Calculated properties

When Rb2Pt(CN)4 (Imma) is calculated with DFT-r2SCAN, the shear modulus is 6 GPa and the elastic modulus is 16 GPa.
We ran DFT-r2SCAN on Pd4ZnAl3 (R-3m) and found that its shear modulus is 52 GPa and its elastic modulus is 142 GPa.
When IrP3O9 (P-1, no. 2) is calculated with r2SCAN+rVV10, the shear modulus is 31 GPa and the elastic modulus is 67 GPa.
We ran r2SCAN+rVV10 on monoclinic Cu2SiS3 and found that its shear modulus is 39 GPa and its elastic modulus is 103 GPa.
When Al4Fe5 (I4/mmm, no. 139) is calculated with DFT-r2SCAN, the shear modulus is 62 GPa and the elastic modulus is 161 GPa.
When HfZr3N4 (P-6m2) is calculated with DFT-r2SCAN, the shear modulus is 175 GPa and the elastic modulus is 429 GPa.
We ran DFT-r2SCAN on Mo3Si4 (I4/mmm, no. 139) and found that its shear modulus is 81 GPa and its elastic modulus is 216 GPa.
When Rh2TcTi3 (P4/mmm, no. 123) is calculated with DFT-r2SCAN, the shear modulus is 79 GPa and the elastic modulus is 210 GPa.